Formula	Symmetry	Case	Theory	Remark	Result
amorphous gallium zinc oxide with an atomic Ga:Zn ratio of 5:1	-	O atom (neighbours Ga at 1.84 Å (which has 3 O), Zn at 1.87 Å (4 O), Ga at 1.94 Å (5 O); 2.63 Å from the defect) at an O vacancy (charge +1; the missing O was bonded to 2 Ga and 1 Zn; nearest metals Ga at 1.6 Å, Zn at 2.0 Å, Ga at 2.5 Å, Ga at 2.8 Å and Ga at 3.2 Å)	HSE06 on r2SCAN geometries	not checked against measurements; a learned potential made the glass; this form is never the stable one in HSE06	oxygen-17 isotropic hyperfine coupling (HFC) -76.3 MHz; ¹⁷O hyperfine principal value (smallest in magnitude) -66.5 MHz; ¹⁷O hyperfine principal value (intermediate in magnitude) -67.4 MHz; ¹⁷O hyperfine principal value (largest in magnitude) -94.9 MHz
vacuum-separated ZrO2 (111) slab containing 5 cation planes and constructed from the non-centrosymmetric orthorhombic structure (space group Pca2_1)	-	polarization along c, 1 NH2⁻ adsorbed on the positive surface and 1 H⁺ on the negative surface per 46 Å² cell	r2SCAN+rVV10	not checked against measurements	interlayer spacing between cation layers 1 and 2 (numbered from the positively polarized surface) 2.982 Å; interlayer spacing between cation layers 2 and 3 (numbered from the positively polarized surface) 2.957 Å; interlayer spacing between cation layers 3 and 4 (numbered from the positively polarized surface) 2.968 Å; interlayer spacing between cation layers 4 and 5 (numbered from the positively polarized surface) 2.954 Å
bare W(110) slab	-	C atom (in C2H5Zn; bonded to 2 H, C and Zn) of reacted ZnEt2 (split into C2H5Zn (on W) and C2H5 (on W)), coverage = 0.88/nm2	r2SCAN on r2SCAN+rVV10 geometries	other products may be lower	Bader effective charge of carbon in the ground state -0.30 e; final-state partial charge on C from Bader analysis, including the charge of the core hole -1.13 e; adsorbate Bader electron gain in the core-hole state (overstates charge transfer) 0.68
Al (aluminum)	Fm-3m	cleavage fracture along a (111) sheet of H_i defects, H areal density 14.52 nm⁻², i.e. 1 per 2D primitive cell, uncharged cell, interlayer spacing 2.30 Å at the cut	PBEsol on rescaled r2SCAN geometries	not checked against measurements; the guests by themselves already part the crystal	change in rigid work of separation per H atom relative to the pure crystal -0.02 eV; critical stress σc for rigid cleavage, estimated at the r²SCAN peak-stress opening 15.6 GPa; estimated change in peak cohesive stress (σ_max − σ_max,pure)/σ_max,pure at the r2SCAN peak-traction opening 28.7 %
amorphous indium gallium oxide with an atomic In:Ga ratio of 2:1	-	O atom (bonded to 2 In and 2 Ga; 3.77 Å from the defect) at interstitial H (charge +1; as a hydroxyl; nearest metals Ga at 2.5 Å, Ga at 2.6 Å, Ga at 2.6 Å, In at 2.8 Å and In at 2.9 Å)	HSE06 on r2SCAN geometries	such values missed their lab check; a learned potential made the glass	C_Q (e²qQ/h) of ¹⁷O -1.92 MHz
orthorhombic HfO2(100) on amorphous Al2O3	-	O atom (bonded to 3 Al at 1.76 to 1.87 Å; 4.9 Å into the amorphous Al2O3 from the interface) in a stack	r2SCAN ΔSCF on HSE06 geometries	atoms' shifts narrowly missed their lab check; one small model of the interface; the band offset between the layers probably has the wrong sign	O 1s core-level shift (CLS) from the average BE inside the orthorhombic HfO2 layer 0.31 eV
α-cristobalite SiO2(101) with 4.9 single Si-OH groups per nm²	-	reaction O-Ta(NMe2)4* + H → O-Ta(NMe2)3* + HNMe2 (ligand's removal by a hydrogen atom; following O-H* + Ta(NMe2)5 → O-Ta(NMe2)4* + HNMe2; the grafted Ta is bonded to one O of the surface), 1.63 nm² supercell	HSE06-D3(BJ)//r2SCAN+rVV10 with a ωB97M-V cluster correction	not checked against measurements; an electron probably moves on adsorption; the surface has already gained unpaired spins	adsorption energy before reaction (negative if bound) -0.68 eV
hydrogenated amorphous silicon nitride (a-SiN:H, 20 at.% H, Si44N62H26 supercell)	-	reaction Si-H + H2O → Si-OH + H2 of one molecule with one Si-H bond, at one 1.48 Å bond picked as typical, with the attacked Si bonded to H at 1.48, N at 1.74, N at 1.75 and N at 1.78 Å, and the leaving H to 1 Si, with the molecule beside it, before it reacts	r2SCAN+rVV10	the glass is a bond-switching model	Si···H separation of the attacked centre and the leaving atom 1.48 Å; Si···O separation of the attacked centre and the guest molecule's O 3.46 Å; O(molecule)–H(transferred) distance 0.98 Å; d(H_leaving–H_transferred) 2.63 Å
isolated neutral Rb–Pb diatomic system	-	lowest potential curve found, separated-atom asymptote set to zero	scalar-relativistic PBE0	not checked against measurements	energy relative to the separated atoms at R = 0.8 Å 703.9 eV; energy relative to the separated atoms at R = 0.9 Å 437.2 eV; energy relative to the separated atoms at R = 1 Å 278.8 eV
TaC	Fm-3m	Mn on C's site	optB86b-vdW on r2SCAN geometries	not checked against measurements	defect formation energy of dissolved Mn, carbon chemical potential from diamond, Mn from its bulk 4.78 eV
O-site N dopant in amorphous InGaZnO (In/Ga/Zn = 1/1/4)	-	at an O site with original bond lengths of 1.91, 1.95 and 1.96 Å (Zn–O) and 2.18 Å (In–O)	HISS	a learned potential made the glass; not checked against measurements, and a related check on crystals missed; one site in one model	E_CBM - E(1+/1-) 1.31 eV; E(1+/1-) - E_VBM 1.97 eV
SnO2 (P42/mnm) with a substitutional tantalum concentration of 1.7×10²¹ cm⁻³ (6.25% of the tin positions)	-	neutral dopants in a periodic supercell, undoped r2SCAN lattice parameters, without SOC	HSE06 on r2SCAN geometries	this method missed its lab check	BM shift (undoped host, RBA, same electron density n) 1.856 eV; optical effective mass of the undoped host in the rigid-band approximation at the same electron concentration 0.430 m_e; unscreened plasmon energy of the undoped host at matched electron density in the rigid-band approximation (RBA) 2.35 eV